Computed values

HSE06 (relaxed in HSE06) predicts that F on O's site in amorphous Ga-Zn oxide (Ga:Zn = 5:1) (remark: a learned potential made the glass; not checked against measurements) has a standard deviation of the (+1/-1) charge transition level over sites of 0.25 eV.
LAK on r²SCAN geometries predicts that an In atom (bonded to 6 O; 3.47 Å from the defect) at interstitial H (charge -1; as a hydroxyl; nearest metals Zn at 2.5 Å, In at 2.6 Å, In at 2.6 Å, Ga at 2.6 Å and In at 2.9 Å) in amorphous In-Ga-Zn oxide (In:Ga:Zn = 3:1:1) (remark: such values missed their lab check, which had only other elements; a learned potential made the glass; metals trap two of the electrons, and in HSE06 such forms are almost never as stable as charge +1; includes a lasting rearrangement of the glass) has a ¹¹⁵In NQCC (C_Q) of 221 MHz.
GGA-PBEsol predicts that Ag diffusion along the coincidence interface of Cu(111) with C-terminated 3C-SiC(-1-1-1) (matched at 13:9 surface cells, rotated by 13.9°, SiC strained by -1.4% and -1.4%) (remark: the same calculation in r2SCAN missed its lab check; an idealized interface) has a sum of migration energy along [-101] and any defect formation energy of 1.52 eV, a sum of migration energy along [1-21] and any defect formation energy of 1.52 eV, an activation energy difference relative to bulk diffusion, along the easiest direction of -0.40 eV and an effective boundary activation energy with segregation, Qgb + E_seg, minus the bulk activation energy (lowest-Q direction) of -0.43 eV.
r²SCAN+rVV10//rev-vdW-DF2 gives AlCl3 adsorbed on an Al/Sc-terminated Al3Sc(111) slab already carrying 2.5 Me-amd per nm² (2.03 nm² cell, Me-amd: N,N'-dimethylacetamidinate) (remark: the same calculation in rev-vdW-DF2 missed its lab check on clean surfaces; the layer rearranges into a higher form than its reference, and a lower one may exist) a ΔE_ads (negative for stable adsorption) of -2.02 eV.
GGA-PBEsol predicts that wurtzite AlN alloyed with Ca and Hf at 8.33% and 8.33% of the cation sites, respectively ((0001) film, -3% biaxial strain, Al40Ca4Hf4N48 SQS cell, homogeneous polarization switching via the h-BN-like structure) (remark: the same calculation in r2SCAN+rVV10 missed its lab check; real films switch at far lower fields) has an intrinsic coercive field from the maximum slope of the switching path, forward of 44.4 MV/cm and an intrinsic Ec from the steepest slope of the path (backward) of 41.4 MV/cm.
DD-PBE0 on HSE06 geometries gives Si on C's site next to interstitial C in 4H-SiC in P63mc (4H polytype, charge +1, spin 1/2, on the quasi-cubic site of C, about Cs symmetry, nucleus: Si with 1 C at 1.90 Å and 4 Si at 2.18 to 2.33 Å, part of the defect, 1.9 Å from the atom with the most spin) (remark: this charge is never the stable one) a Voronoi atomic spin population ρ of 0.033 electrons.
optB88-vdW//rev-vdW-DF2 gives the reaction Pt(CH2CHCH2)2(g) → Pt(s) + 2 CH2CCH2(g) + H2(g) (remark: this method missed its lab check, putting depositions too far uphill) an electronic reaction energy ΔEr of 1.72 eV, a Gibbs reaction energy at 200 °C, all gases at 1 bar each of -0.09 eV, a Gibbs reaction energy at 300 °C, all gases at 1 bar each of -0.40 eV and a Gibbs reaction energy at 400 °C, all gases at 1 bar each of -0.71 eV.
ωB97M-V/SMD//B3LYP-D4 with no outer waters gives aqueous [Zr(C5HF6O2)(OH)3(H2O)] (distorted octahedral, singlet, ligand bound by 2 carbonyl O; ligand, in any protonation state: hexafluoroacetylacetonate) a lowest Wiberg bond order from Zr to the ligand's carbonyl O of 0.35, a highest Wiberg bond order from Zr to the ligand's carbonyl O of 0.36, a smallest WBI between Zr and coordinated OH⁻ of 0.86, a maximum zirconium–hydroxide bond order (Wiberg) of 0.91 and a Wiberg bond index between zirconium and the aqua ligand of 0.28.
r²SCAN ΔSCF gives In on Zn's site next to Na on Zn's site in wurtzite ZnO in P63mc (charge 0, atom: O with 2 Zn at 1.95 Å, 1 In at 2.02 Å and 1 Na at 2.21 Å, 2.0 Å from the defect) (remark: such values missed their lab check) an O 1s core-level binding energy shift from the defect-free crystal of -0.12 eV, an initial-state term of ΔEB(O 1s) (defective minus perfect crystal) of -0.18 eV and a final-state contribution to the O 1s core-level shift relative to the perfect crystal of 0.06 eV.
r²SCAN ΔSCF predicts that a Sn–O defect pair (Sn_{In}–O_{P}) in InP (charge 0, atom: Sn with 3 P at 2.61 Å and 1 O at 3.09 Å, part of the defect) (remark: such values missed their lab check, which had only other elements; one k-point can split like atoms by about 0.3 eV) has a Sn 3d core-level shift with respect to Sn_In in the +1 charge state of -1.24 eV, an initial-state Sn 3d binding-energy shift with respect to the Sn_In defect with charge +1 of -1.23 eV and a final-state relaxation contribution to the Sn 3d BE shift (reference: Sn on the In sublattice at charge +1) of -0.01 eV.
PBEsol on r²SCAN geometries predicts that Ti dissolved interstitially in low-k organosilicate glass (SiCOH) with two CH3 groups for every three Si (+1 charge state, average over supercells) (remark: not checked against measurements; the glass is a bond-switching model; an electronic state is unsure; a lower path may be missing) has an Em for migration 10 Å away from the lowest-energy site of 2.45 eV.
LAK on r²SCAN geometries predicts that an O atom (bonded to 2 Ga and 1 Zn at 1.86 to 1.90 Å) in In-Ga-Zn oxide (amorphous, 1:3:6 metal atomic ratio) (no defects, quench #5) (remark: such values missed their lab check; a learned potential made the glass) has a ¹⁷O NMR quadrupolar coupling parameter C_Q of 4.55 MHz.
r²SCAN+rVV10 gives a surface Ta atom (bonded to H and 10 Ta, and to Si of the adsorbate; level with the adsorbate-free surface's top heavy atom) beside reacted SiH2Cl2 (split into SiH (on Ta), H (on Ta) and 2 × Cl (on Ta)) on bare Ta(110) surface (θ = 0.81 nm⁻²) (remark: other products may be lower) a bonded Ta–H distance of 2.02 angstrom, a smallest bonded Ta–Ta distance of 2.76 angstrom, a Ta-Ta bond length (max) of 3.58 angstrom and a Ta–Si bond length to the adsorbate of 2.51 angstrom.
r²SCAN+rVV10 gives a Cl atom (bonded to Mo) of intact adsorbed MoCl5 on amorphous Al2O3 surface at a coverage of 7.2 OH per nm² (θ = 0.90 nm⁻²) (remark: one small patch, and a learned potential made the glass; the surface is metastable, as it has a lower form) a bonded Cl–Mo distance of 2.23 angstrom and a vertical distance above the highest heavy atom of the adsorbate-free surface of 2.9 angstrom.
HSE predicts that interstitial H near the pseudomorphic Al0.5Ga0.5N/GaN(0001) interface (depth 6.3 Å in Al0.5Ga0.5N from interface 1, GaN Ga-face (0001) contacting Al0.5Ga0.5N, coordination 1 Ga + 1 N (q = +1) and 2 Al + 1 Ga (q = -1)) (remark: one site in one model; its depth differs with its charge; this method missed its lab check) has a (+1/-1) charge transition level above the VBM of GaN of 2.80 eV, a trap depth below the GaN conduction band edge, +1/-1 transition of 0.41 eV, a (+1/-1) charge transition level above the VBM of Al0.5Ga0.5N of 3.03 eV and a trap depth below the Al0.5Ga0.5N conduction band edge, +1/-1 transition of 1.12 eV.
r²SCAN+rVV10//rev-vdW-DF2 gives SiH2I adsorbed on Si-terminated tetragonal MoSi2(112) precovered with 1.8 C6H6 per nm² (A = 1.65 nm²) (remark: the same calculation in rev-vdW-DF2 missed its lab check on clean surfaces; the clean surface's cell may differ in width) a change in E_ads with respect to the pristine surface (positive = less strongly bound) of 0.08 eV.
r²SCAN+rVV10 gives a 6-atom Ag cluster on bare rutile TiO2(110) (lowest flat-lying form) (remark: the program warned about an electronic state; depends on the slab's thickness) a closest Ag···Ag contact within the cluster of 2.65 angstrom, a closest contact with a surface O atom of 2.29 angstrom, a Bader net charge on the supported cluster (positive = electron-deficient) of 1.42 e, a ms of the cluster (Hirshfeld, net) of 0.0 Bohr magnetons and an E_adh (vs. isolated cluster at its as-adsorbed geometry, positive if bound) of 4.32 eV.
HSE06 on r²SCAN geometries predicts that an O atom (bonded to 1 Ga and 2 Zn; 3.33 Å from the defect) at an O vacancy holding one H (charge +1; as H on metal; the missing O was bonded to 1 Ga and 2 Zn; nearest metals Ga at 1.7 Å, Zn at 1.9 Å, Zn at 2.1 Å, Ga at 3.2 Å and Zn at 3.2 Å) in non-crystalline Ga-Zn oxide of metal composition Ga:Zn = 1:5 (remark: such values missed their lab check; a learned potential made the glass) has a ¹⁷O NMR quadrupolar coupling parameter C_Q of 4.95 MHz.
r²SCAN + one-dimensional multiphonon theory with HSE06 coupling predicts that the B self-interstitial in BN in F-43m, cubic (total spin moment of 0 μB in the +3 charge state and 1 μB in the +2 charge state) (remark: one charge is never the lowest (negative U); one vibration describes it poorly; from an extrapolated curve; near or past the s-wave limit, so it only shows fast capture; such values missed their lab check badly, and real capture can be far faster) has a direct NMP electron capture cross section, 300 K, charge state +3 of 5.4e-13 cm².
optB88-vdW//rev-vdW-DF2 gives Ta(CH3)2(NH2)Cl2* → Ta(CH3)2Cl2* + NH2* on the N-terminated ε-TaN(10-11) surface (remark: the same calculation in rev-vdW-DF2 missed its lab check; a bond is so stretched that an adsorbate may be little more than its pieces) an energy barrier for the surface reaction from the adsorbed initial state of 0.26 eV.
r²SCAN on HSE06 geometries gives a substitutional Co impurity at the Si site in Si2N2O in Cmc21, orthorhombic (charge +1, spin 3, about C1 symmetry, nucleus: Co with 1 O at 1.74 Å and 3 N at 1.80 to 1.91 Å, part of the defect and with the most spin) a Voronoi atomic spin population ρ of 3.045 electrons.
LAK on r²SCAN geometries gives an O atom (bonded to 1 In and 2 Ga at 1.88 to 2.11 Å) in non-crystalline In-Ga oxide of metal composition In:Ga = 2:1 (no defects, quench #3) (remark: such values missed their lab check; a learned potential made the glass) a ¹⁷O NMR quadrupolar coupling parameter C_Q of 4.28 MHz.
GGA-PBEsol gives Ta substituting for Cu at the (211) twin boundary in θ-CuAl2 (one solute atom per 0.74 nm²) (remark: not checked against measurements; a lower, rearranged form isn't counted) an E_seg,min (from a substitutional site in bulk CuAl2, negative if bound) of -0.75 eV.
HSE06 ΔSCF on r²SCAN+rVV10 geometries gives a C atom (in C9H24N3Zr; bonded to 3 H and N; one of 3 alike) of the adsorbed product of the step O-H* + Zr(NEtMe)4 → O-Zr(NEtMe)3* + HNEtMe on hydroxylated monoclinic ZrO2(001), with 7.5 bridging OH per nm² (coverage 0.93 per nm²) (remark: not checked against measurements; the product may have lower forms) a C 1s core-level binding-energy shift relative to C bonded to 3 H and N in gaseous Zr(NEtMe)4, averaged over 4 such atoms of -0.61 eV.